First-principles data

Q: What does r2SCAN+rVV10 give for a substrate-free Hf0.5Zr0.5O2 film with a thickness of 5 cation layers, cut parallel to the (111) plane of the polar Pca21 crystal (polar axis c, Hf and Zr in alternate planes, in-plane lattice relaxed, with areas as cut, bare) (remark: not checked against measurements)?
A: The mean cation Bader charge QB in cation layer 1 from the positively polarised surface is 2.64 e, the mean cation Bader charge QB in cation layer 2 from the positively polarised surface is 2.67 e, the mean cation Bader charge QB in cation layer 3 from the positively polarised surface is 2.67 e, the mean cation Bader charge QB in cation layer 4 from the positively polarised surface is 2.67 e and the mean cation Bader charge QB in cation layer 5 from the positively polarised surface is 2.64 e.

Task: estimate the r2SCAN+rVV10 result for an unsupported (-111) nanosheet comprising 8 cationic layers of m-HfO2 (P21/c) (clean slab with optimized in-plane lattice vectors, areas as cleaved) (remark: not checked against measurements).
Answer: average cation Bader charge in cation layer 1 from the surface (averaged over both surfaces) 2.62 e, average cation Bader charge in cation layer 2 from the surface (averaged over both surfaces) 2.65 e, average cation Bader charge in cation layer 3 from the surface (averaged over both surfaces) 2.65 e and average cation Bader charge in cation layer 4 from the surface (averaged over both surfaces) 2.65 e